Computed values

IrCu8 (space group I4/mmm)
functional: PET-OMAD-S (machine-learned potential)
volume per atom: 12 Å³/atom